- Zr(C₂H₅)Cl₃ + Zn(C₂H₅)₂ → Zr(C₂H₅)₂Cl₂ + Zn(C₂H₅)Cl (gas-phase ligand exchange): ωB97M-V//ωB97X-D3(BJ) (remark: not checked against measurements) ΔH of reaction at 298 K 32.4 kJ/mol, Gibbs free energy of reaction at 100 °C and 1 bar 37.2 kJ/mol, Gibbs free energy of reaction at 200 °C and 1 bar 38.1 kJ/mol, Gibbs free energy of reaction at 300 °C and 1 bar 38.8 kJ/mol, Gibbs free energy of reaction at 400 °C and 1 bar 39.5 kJ/mol
- WH₂F₄ + BH₃ → WH₃F₃ + BH₂F (gas-phase ligand exchange): PBE0-D3(BJ)//ωB97X-D3(BJ) (remark: not checked against measurements) ΔH of reaction at 298 K -64.8 kJ/mol
- HfCl₄ + GeH₄ → HfHCl₃ + GeH₃Cl (gas-phase ligand exchange): PBE0-D3(BJ)//ωB97X-D3(BJ) (remark: not checked against measurements) ΔH of reaction at 298 K 133.3 kJ/mol
- WH(CH₃)₅ + BH₃ → WH₂(CH₃)₄ + BH₂CH₃ (gas-phase ligand exchange): ωB97M-V//ωB97X-D3(BJ) (remark: not checked against measurements) ΔH of reaction at 298 K -64.3 kJ/mol, Gibbs free energy of reaction at 100 °C and 1 bar -76.9 kJ/mol, Gibbs free energy of reaction at 200 °C and 1 bar -80.0 kJ/mol, Gibbs free energy of reaction at 300 °C and 1 bar -83.0 kJ/mol, Gibbs free energy of reaction at 400 °C and 1 bar -85.9 kJ/mol
- ligand-exchange reaction SiH₂I₂ + Si(CH₃)₃[N(CH₃)₂] → SiH₂IN(CH₃)₂ + SiI(CH₃)₃ in the gas phase: r2SCAN-D4//ωB97X-D3(BJ) (remark: not checked against measurements) ΔH of reaction at 298 K -36.0 kJ/mol
- gas-phase silylation reaction PtCl₂(CO)₂ + SiHCl₃ → Pt(SiCl₃)Cl(CO)₂ + HCl: CCSD(T)//ωB97X-D3(BJ) (remark: not checked against measurements) ΔH of reaction at 298 K -35.0 kJ/mol
- WF₆ + Ga(CH₃)₃ → W(CH₃)F₅ + Ga(CH₃)₂F (gas-phase ligand exchange): ωB97M-V//ωB97X-D3(BJ) (remark: not checked against measurements) ΔH of reaction at 298 K 40.8 kJ/mol, Gibbs free energy of reaction at 100 °C and 1 bar 28.2 kJ/mol, Gibbs free energy of reaction at 200 °C and 1 bar 24.9 kJ/mol, Gibbs free energy of reaction at 300 °C and 1 bar 21.5 kJ/mol, Gibbs free energy of reaction at 400 °C and 1 bar 18.2 kJ/mol
- NbBr₅ + BCl₃ → NbBr₄Cl + BBrCl₂ (gas-phase ligand exchange): CCSD(T)//ωB97X-D3(BJ) (remark: not checked against measurements) ΔH of reaction at 298 K 11.6 kJ/mol
- the gas-phase protolysis PtF6 + CH3SH → Pt(CH3S)F5 + HF: r2SCAN-D4//ωB97X-D3(BJ) (remark: the same calculation in ωB97M-V missed its lab check on transition metals' reaction enthalpies; a species has a lower, rearranged form; strong spin-orbit coupling is left out; a species is a high-lying triplet, not what would really form) ΔH of reaction at 298 K -221.2 kJ/mol
- the gas-phase ligand exchange TiF4 + SiCl(CH3)3 → TiClF3 + SiF(CH3)3: PBE0-D3(BJ)//ωB97X-D3(BJ) (remark: not checked against measurements) ΔH of reaction at 298 K -8.5 kJ/mol
- TaH₃Cl₂ + SiH₄ → TaH₄Cl + SiH₃Cl (gas-phase ligand exchange): CCSD(T)//ωB97X-D3(BJ) (remark: not checked against measurements) ΔH of reaction at 298 K 131.6 kJ/mol
- the gas-phase protolysis SiH2(CH3)(N(CH3)2) + H2 → SiH3N(CH3)2 + CH4: CCSD(T)//ωB97X-D3(BJ) ΔH of reaction at 298 K -11.3 kJ/mol
- MoH(O)₂F + SiH₄ → MoH₂(O)₂ + SiH₃F (gas-phase ligand exchange): PBE0-D3(BJ)//ωB97X-D3(BJ) (remark: not checked against measurements) ΔH of reaction at 298 K 32.4 kJ/mol
- gas-phase reaction MoOCl4 + Si(OCH3)(OSiH3)3 → Mo(OSi(OSiH3)3)(CH3O)Cl4, second reactant: a molecular model of a methoxy group; surface modeled: silica: PBE0-D3(BJ)//ωB97X-D3(BJ) (remark: not checked against measurements) ΔH of reaction at 298 K -29.9 kJ/mol
- the gas-phase ligand exchange InHF2 + BH3 → InH2F + BH2F: PBE0-D3(BJ)//ωB97X-D3(BJ) (remark: not checked against measurements) ΔH of reaction at 298 K -98.3 kJ/mol
- insertion reaction HfCl₄ + SiHCl → Hf(SiHCl₂)Cl₃ in the gas phase: CCSD(T)//ωB97X-D3(BJ) (remark: the same calculation in ωB97M-V missed its lab check on transition metals' reaction enthalpies; the bond is only partly broken in the product) ΔH of reaction at 298 K -82.4 kJ/mol
- insertion reaction RhCl(PF₃)₂ + SiCl₂ → Rh(SiCl₃)(PF₃)₂ in the gas phase: PW6B95-D3(BJ)//ωB97X-D3(BJ) (remark: the same calculation in ωB97M-V missed its lab check on transition metals' reaction enthalpies; the bond is only partly broken in the product) ΔH of reaction at 298 K -228.8 kJ/mol
- gas-phase oxidative addition RhCp + PH3 → RhH(PH2)Cp: r2SCAN-D4//ωB97X-D3(BJ) (remark: the same calculation in ωB97M-V missed its lab check on transition metals' reaction enthalpies) ΔH of reaction at 298 K -234.3 kJ/mol
- SiH₂I₂ + Ga(CH₃)₃ → SiHI₂CH₃ + GaH(CH₃)₂ (gas-phase ligand exchange): r2SCAN-D4//ωB97X-D3(BJ) (remark: not checked against measurements) ΔH of reaction at 298 K -24.3 kJ/mol
- the gas-phase reaction WCl5 + cyclo[OSiH2OSiH2OSiH2OSiH2] → W(OSiH2OSiH2OSiH2OSiH2Cl)Cl4, second reactant: a molecular model of a siloxane ring of four Si; surface modeled: silica: ωB97M-V//ωB97X-D3(BJ) (remark: not checked against measurements; the new group bends back onto the metal, which a surface may not allow; strong spin-orbit coupling is left out) ΔH of reaction at 298 K -68.9 kJ/mol, Gibbs free energy of reaction at 100 °C and 1 bar 4.4 kJ/mol, Gibbs free energy of reaction at 200 °C and 1 bar 23.2 kJ/mol, Gibbs free energy of reaction at 300 °C and 1 bar 41.6 kJ/mol, Gibbs free energy of reaction at 400 °C and 1 bar 59.7 kJ/mol
- bimolecular gas-phase abstraction step GeH₃ + RhF₆ → GeH₃F + RhF₅: r2SCAN-D4//ωB97X-D3(BJ) (remark: the same calculation in ωB97M-V missed its lab check on transition metals' reaction enthalpies) ΔH of reaction at 298 K -254.3 kJ/mol
- MoO₂Br₂ + GeH₄ → MoH(O)₂Br + GeH₃Br (gas-phase ligand exchange): r2SCAN-D4//ωB97X-D3(BJ) (remark: not checked against measurements) ΔH of reaction at 298 K 72.0 kJ/mol
- HfH₂(CH₃O)₂ + SiH₄ → HfH₃(CH₃O) + SiH₃OCH₃ (gas-phase ligand exchange): CCSD(T)//ωB97X-D3(BJ) (remark: not checked against measurements) ΔH of reaction at 298 K 127.4 kJ/mol
- gas-phase protolysis MoHCp(CO)3 + CH3OH → MoH(CH3O)(CO)3 + CpH: PW6B95-D3(BJ)//ωB97X-D3(BJ) (remark: the same calculation in ωB97M-V missed its lab check on transition metals' reaction enthalpies) ΔH of reaction at 298 K 167.6 kJ/mol
- gas-phase abstraction Sc(Me-amd)Cp2 + CH3 → Sc(CH3NC(CH2)NCH3)Cp2 + CH4, Me-amd: N,N'-dimethylacetamidinate: PW6B95-D3(BJ)//ωB97X-D3(BJ) (remark: the same calculation in ωB97M-V missed its lab check on transition metals' reaction enthalpies) ΔH of reaction at 298 K -42.3 kJ/mol
- the gas-phase abstraction Mo((CH3)3CN)2(N(CH3)2)2 + CH3 → Mo(CH3C(CH2)(CH3)N)((CH3)3CN)(N(CH3)2)2 + CH4: r2SCAN-D4//ωB97X-D3(BJ) (remark: the same calculation in ωB97M-V missed its lab check on transition metals' reaction enthalpies; a species has a lower, rearranged form) ΔH of reaction at 298 K -12.5 kJ/mol
- reaction of SiH(CH₃)(NH₂)₂ with NH₃ to form SiH(NH₂)₃ and CH₄ in the gas phase: CCSD(T)//ωB97X-D3(BJ) ΔH of reaction at 298 K -70.5 kJ/mol
- gas-phase reaction Ru(EtCp)(dmpd) + SiH(NH2)3 → RuH(EtCp) + Si(NH2)3(CH(C(CH2)(CH3))2), second reactant: a molecular model of a hydride on nitride; surface modeled: silicon nitride; dmpd: 2,4-dimethylpentadienyl: PW6B95-D3(BJ)//ωB97X-D3(BJ) (remark: not checked against measurements) ΔH of reaction at 298 K 292.8 kJ/mol
- oxidative addition reaction Ru(CH₂CHCH₂)₂ + HCl → RuH(CH₂CHCH₂)₂Cl in the gas phase: ωB97M-V//ωB97X-D3(BJ) (remark: this method missed its lab check on transition metals' reaction enthalpies; a species has a lower, rearranged form) ΔH of reaction at 298 K -127.1 kJ/mol, Gibbs free energy of reaction at 100 °C and 1 bar -72.4 kJ/mol, Gibbs free energy of reaction at 200 °C and 1 bar -57.3 kJ/mol, Gibbs free energy of reaction at 300 °C and 1 bar -42.3 kJ/mol, Gibbs free energy of reaction at 400 °C and 1 bar -27.3 kJ/mol
- reaction of BBr₂Cl with HCl to form BBrCl₂ and HBr in the gas phase: PBE0-D3(BJ)//ωB97X-D3(BJ) ΔH of reaction at 298 K -10.5 kJ/mol
- InF₃ + SiH(CH₃)₃ → InHF₂ + SiF(CH₃)₃ (gas-phase ligand exchange): CCSD(T)//ωB97X-D3(BJ) (remark: not checked against measurements) ΔH of reaction at 298 K -136.2 kJ/mol
- the gas-phase protolysis Rh(C2H4)2Cp + HBr → Rh(C2H4)2Br + CpH: PBE0-D3(BJ)//ωB97X-D3(BJ) (remark: the same calculation in ωB97M-V missed its lab check on transition metals' reaction enthalpies) ΔH of reaction at 298 K 70.0 kJ/mol